[GGA-PBEsol] hexagonal Zr3C2Si (space group P6_3/mmc, hexagonal): C33 = 316.7 GPa, C44 = 141.8 GPa, Poisson's ratio from the Hill-averaged bulk and shear moduli = 0.216, polycrystalline longitudinal elastic wave velocity v_l = 7.546 km/s, speed of sound (shear waves, polycrystal) = 4.541 km/s, Debye temperature derived from elastic moduli = 608.6 K
[rVV10] trigonal TiMo3S5Te3 (space group P3m1, trigonal): C33 = 58.39 GPa, C44 = 11.70 GPa, Poisson's ratio from the Hill-averaged bulk and shear moduli = 0.280
[HSE] trigonal RbZnGaBr6 (rubidium zinc gallium bromide) (space group P312, trigonal): C33 = 16.86 GPa, C44 = 5.16 GPa, Poisson's ratio from the Hill-averaged bulk and shear moduli = 0.322, polycrystalline longitudinal elastic wave velocity v_l = 2.546 km/s, speed of sound (shear waves, polycrystal) = 1.304 km/s, Debye temperature derived from elastic moduli = 134.3 K
[GGA-PBEsol] Al2Se2Te (space group I41md): C33 = 40.13 GPa, C44 = 18.35 GPa, Poisson's ratio from the Hill-averaged bulk and shear moduli = 0.216, polycrystalline longitudinal elastic wave velocity v_l = 3.382 km/s, speed of sound (shear waves, polycrystal) = 2.035 km/s, Debye temperature derived from elastic moduli = 220.8 K
[GGA-PBEsol] rhombohedral Ca-Rh-Zn compound Ca2RhZn3 (space group R-3m, rhombohedral): C33 = 140.5 GPa, C44 = 39.97 GPa, direction-averaged Drude plasma frequency = 4.436 eV, Drude ħω_p (ab-plane component) = 4.826 eV, c-axis unscreened plasma energy = 3.530 eV, direction-averaged resistivity scaling figure of merit (ρ_0λ) = 12.82 10⁻¹⁶ Ω m²
[GGA-PBEsol] trigonal Cd7HgSe8 (cadmium mercury selenide) (space group P3m1, trigonal): C33 = 81.91 GPa, C44 = 12.65 GPa, Poisson's ratio from the Hill-averaged bulk and shear moduli = 0.369, polycrystalline longitudinal elastic wave velocity v_l = 3.465 km/s, speed of sound (shear waves, polycrystal) = 1.577 km/s, Debye temperature derived from elastic moduli = 173.8 K
[HSE] SrLaAg2Sb2 (space group P-3m1): C33 = 56.39 GPa, C44 = 28.65 GPa, Poisson's ratio from the Hill-averaged bulk and shear moduli = 0.265, polycrystalline longitudinal elastic wave velocity v_l = 3.689 km/s, speed of sound (shear waves, polycrystal) = 2.085 km/s, Debye temperature derived from elastic moduli = 227.6 K
[GGA-PBEsol] trigonal CrZrAs2 (chromium zirconium arsenide) (space group P-3m1, trigonal): C33 = 203.7 GPa, C44 = 121.7 GPa, maximum zone-centre vibrational frequency of the computational cell = 270.1 cm-1, largest local spin magnetic moment μ_spin = 2.583 Bohr magnetons, Poisson's ratio from the Hill-averaged bulk and shear moduli = 0.257, polycrystalline longitudinal elastic wave velocity v_l = 5.612 km/s
[GGA-PBEsol] tetragonal CaZrSb (calcium zirconium antimonide) (space group P4/nmm, tetragonal): C33 = 116.9 GPa, C44 = 35.18 GPa, direction-averaged Drude plasma frequency = 2.711 eV, Drude ħω_p (ab-plane component) = 3.279 eV, c-axis unscreened plasma energy = 0.740 eV, direction-averaged resistivity scaling figure of merit (ρ_0λ) = 32.70 10⁻¹⁶ Ω m²
[HSE] tetragonal Pd5ZnAs (palladium zinc arsenide) (space group P4/mmm, tetragonal): C33 = 216.0 GPa, C44 = 69.08 GPa, Poisson's ratio from the Hill-averaged bulk and shear moduli = 0.334, polycrystalline longitudinal elastic wave velocity v_l = 4.782 km/s, speed of sound (shear waves, polycrystal) = 2.386 km/s, Debye temperature derived from elastic moduli = 320.6 K
[rVV10] trigonal SrPbCu2O2S2 (space group P3m1, trigonal): C33 = 82.20 GPa, C44 = 22.84 GPa, Poisson's ratio from the Hill-averaged bulk and shear moduli = 0.353
[GGA-PBEsol] tetragonal Zr-Ti-Nb-Au compound ZrTiNbAu (space group P4mm, tetragonal): C33 = 187.7 GPa, C44 = 63.07 GPa, Poisson's ratio from the Hill-averaged bulk and shear moduli = 0.364, polycrystalline longitudinal elastic wave velocity v_l = 4.536 km/s, speed of sound (shear waves, polycrystal) = 2.096 km/s, Debye temperature derived from elastic moduli = 268.4 K